Simulation summary

SevenNet-0 (machine-learned potential) predicts that HfSi₃O₈ in No. 115 has an average volume per atom of 20.1 Å³/atom.
MACE-MPA-0 (machine-learned potential) gives CsCl-type cobalt monosilicide an average volume per atom of 10.4 Å³/atom.
PET-OMAD-S (machine-learned potential) predicts that ZrNb3Mo2N6 in P3m1 has a softest optical mode frequency at q = 0 (negative if unstable) of 89.94 cm⁻¹.
MACE-MPA-0 (machine-learned potential) gives BaMnPbSb in Imm2 an E_f of -0.28 eV/atom.
HSE06@PBE gives a 2D sheet of stannous selenide (SnSe) (-2% in-plane biaxial strain) an electron affinity χ of 3.26 eV.
PET-OMAD-S (machine-learned potential) predicts that Sc₃Al₂N₅ in No. 12 (uniaxially strained by +1.5% along [100]) has an E(ε) − E(0) of 2.957 meV/atom and a σ_uniaxial (tensile > 0) of 6.285 GPa.
LDA predicts that InBNP in No. 187 has a bulk modulus B0 of 74 GPa.
r2SCAN gives MoNi in R-3m (remark: doubtful: it includes the strain energy of another functional's geometry) an E_f of 0.27 eV/atom.
PBEsol predicts that CaGa2 in P63/mmc (+1% biaxial strain in the (0001) plane) has a softest optical mode frequency at q = 0 (negative if unstable) of 108.3 cm⁻¹.
PBEsol gives CuZr in Pm-3m (-1% biaxial strain in the (111) plane) an average volume per atom of 16.6 Å³/atom.
r2SCAN predicts that Ag3SiP7 in P21/m (remark: doubtful) has a conduction-band effective mass of 0.36 m_0.
PET-OMat-S (machine-learned potential) predicts that CdHfO₂Se in No. 123 has a bulk modulus B0 of 99 GPa.
PBEsol gives RhCuAl₄ in No. 123 (P = 12 GPa) a relative volume change of -8.561 %.
PBE+D3 predicts that In₃Al₃N₄As₂ in No. 156 (remark: doubtful: it includes the strain energy of another functional's geometry) has an E_f of -0.51 eV/atom.
PBEsol predicts that FeCo₂Pt in No. 12 has a mean Pt-site bond distance (CN = 14) of 2.688 angstrom.
PBEsol gives LaYAl2O6 in I-42m (at 8 GPa) a unit-cell edge length a of 5.197 angstrom, a c of 7.484 angstrom, a crystal density of 6.206 g/cm³, an average nearest-neighbor distance of 1.975 angstrom, a shortest Y–neighbor distance in the first coordination shell of 2.302 angstrom and a d_max from Y to its first coordination shell of 2.302 angstrom.